| Formula | Symmetry | Method | Remark | Result | measured |
|---|---|---|---|---|---|
| CrNiRh₂ intermetallic | P4/mmm | r2SCAN | - | maximum local moment m_max 2.67 Bohr magnetons; volume magnetization μ_0M 0.17 T; absolute DOS spin polarization at E_F 55 %; lowest energy among non-FM spin configurations, referenced to FM 28 meV per magnetic atom | - |
| NiCo₈Rh₁₅S₃₂ (nickel cobalt rhodium sulfide) | C2/m | HSE06 | the magnetic order is undecided | maximum local moment m_max 2.50 Bohr magnetons; volume magnetization μ_0M 0.01 T; lowest energy among non-FM spin configurations, referenced to FM -25 meV per magnetic atom | - |
| ZrAu₂ intermetallic | I4/mmm | r²SCAN+rVV10 | the magnetic order is undecided | maximum local moment m_max 0.21 Bohr magnetons; volume magnetization μ_0M 0.00 T; absolute DOS spin polarization at E_F 0.00 %; lowest energy among non-FM spin configurations, referenced to FM -1 meV per magnetic atom | - |
| MnF3 | C2/c | r²SCAN+rVV10 | the magnetic order is undecided | maximum local moment m_max 3.27 Bohr magnetons; volume magnetization μ_0M 0.96 T; lowest energy among non-FM spin configurations, referenced to FM 6.6 meV per magnetic atom | ordered moment 4 μB (monoclinic, for Mn, neutron diffraction) |
| FeCo₆In₃ intermetallic | P2₁/m | r2SCAN | - | maximum local moment m_max 3.07 Bohr magnetons; volume magnetization μ_0M 1.02 T; absolute DOS spin polarization at E_F 25 %; lowest energy among non-FM spin configurations, referenced to FM 14 meV per magnetic atom | - |
| V₃Cr₂ intermetallic | I4/mmm | r2SCAN | - | maximum local moment m_max 1.31 Bohr magnetons; volume magnetization μ_0M 0.17 T; absolute DOS spin polarization at E_F 46 % | - |
| MgRuO4 | I41md | r2SCAN | the magnetic order is undecided | maximum local moment m_max 0.90 Bohr magnetons; volume magnetization μ_0M 0.36 T; absolute DOS spin polarization at E_F 100 %; lowest energy among non-FM spin configurations, referenced to FM 1 meV per magnetic atom | - |
| Ca7GeRu16O48 | P31m | r2SCAN | - | maximum local moment m_max 1.43 Bohr magnetons; volume magnetization μ_0M 0.00 T; lowest energy among non-FM spin configurations, referenced to FM -141 meV per magnetic atom | - |
| CoSn₃Ge₈Te₁₂ | P1 | r2SCAN | - | maximum local moment m_max 2.16 Bohr magnetons; volume magnetization μ_0M 0.00 T; absolute DOS spin polarization at E_F 0.00 %; lowest energy among non-FM spin configurations, referenced to FM -8 meV per magnetic atom | - |
| MgMo₂O₄ (magnesium molybdenum oxide) | Fd-3m | r2SCAN | - | maximum local moment m_max 1.46 Bohr magnetons; volume magnetization μ_0M 0.00 T; lowest energy among non-FM spin configurations, referenced to FM -474 meV per magnetic atom | - |
| L10 platinum manganese | - | r2SCAN | - | maximum local moment m_max 4.05 Bohr magnetons; volume magnetization μ_0M 0.00 T; absolute DOS spin polarization at E_F 0.00 %; lowest energy among non-FM spin configurations, referenced to FM -182 meV per magnetic atom | ordered moment 4.3 μB (tetragonal, for Mn, 290 K) |
| Sc4ZnGa3 | Amm2 | r2SCAN | the magnetic order is undecided | maximum local moment m_max 0.18 Bohr magnetons; volume magnetization μ_0M 0.10 T; absolute DOS spin polarization at E_F 11 % | - |
| La₄InSb₂ (lanthanum indium antimonide) | I-42d | r²SCAN+rVV10 | the magnetic order is undecided | maximum local moment m_max 0.07 Bohr magnetons; volume magnetization μ_0M 0.03 T; absolute DOS spin polarization at E_F 10 %; lowest energy among non-FM spin configurations, referenced to FM 1 meV per magnetic atom | - |
| Hf₉S₁₇ (hafnium sulfide) | P3m1 | r2SCAN | the magnetic order is undecided | maximum local moment m_max 0.06 Bohr magnetons; volume magnetization μ_0M 0.02 T; absolute DOS spin polarization at E_F 4 % | - |
| Fe11Pt5 | P4/mmm | r2SCAN | - | maximum local moment m_max 3.17 Bohr magnetons; volume magnetization μ_0M 1.93 T; absolute DOS spin polarization at E_F 65 %; lowest energy among non-FM spin configurations, referenced to FM 53 meV per magnetic atom | - |
| Y6Bi17VO36 | P1 | r2SCAN | the magnetic order is undecided | maximum local moment m_max 1.49 Bohr magnetons; volume magnetization μ_0M 0.02 T; lowest energy among non-FM spin configurations, referenced to FM 0.0 meV per magnetic atom | - |
| GdCo₂B₂C | I4/mmm | r2SCAN | - | maximum local moment m_max 6.91 Bohr magnetons; volume magnetization μ_0M 0.00 T; absolute DOS spin polarization at E_F 0.00 % | - |
| Co₂CrIn Heusler alloy | - | r2SCAN | - | maximum local moment m_max 2.72 Bohr magnetons; volume magnetization μ_0M 0.00 T; absolute DOS spin polarization at E_F 0.00 %; lowest energy among non-FM spin configurations, referenced to FM -50 meV per magnetic atom | saturation moment per atom 0.295 μB (at 4.2 or 5 K) |
| ZrGa15Bi8P8 | C2 | r²SCAN+rVV10 | the magnetic order is undecided | maximum local moment m_max 0.42 Bohr magnetons; volume magnetization μ_0M 0.01 T; lowest energy among non-FM spin configurations, referenced to FM 0.0 meV per magnetic atom | - |
| Sc₅Sn₂Bi₂ intermetallic | Cmce | r²SCAN+rVV10 | - | maximum local moment m_max 0.15 Bohr magnetons; volume magnetization μ_0M 0.06 T; absolute DOS spin polarization at E_F 68 %; lowest energy among non-FM spin configurations, referenced to FM 5 meV per magnetic atom | - |
| NbV₃O₈ (niobium vanadium oxide) | Cmmm | HSE06 | the magnetic order is undecided | maximum local moment m_max 1.50 Bohr magnetons; volume magnetization μ_0M 0.38 T; lowest energy among non-FM spin configurations, referenced to FM 1 meV per magnetic atom | - |
| ScV₂Ga₄ intermetallic | I4/mmm | r2SCAN | - | maximum local moment m_max 1.57 Bohr magnetons; volume magnetization μ_0M 0.00 T; absolute DOS spin polarization at E_F 0.00 %; lowest energy among non-FM spin configurations, referenced to FM -115 meV per magnetic atom | - |
| Li₄NpO₅ (lithium neptunium oxide) | I4/m | r²SCAN+U | - | maximum local moment m_max 1.00 Bohr magnetons; volume magnetization μ_0M 0.00 T; lowest energy among non-FM spin configurations, referenced to FM -4 meV per magnetic atom | - |
| GdTiSbO6 | Pna21 | HSE06 | the magnetic order is undecided | maximum local moment m_max 6.89 Bohr magnetons; volume magnetization μ_0M 0.00 T; lowest energy among non-FM spin configurations, referenced to FM 0.0 meV per magnetic atom | - |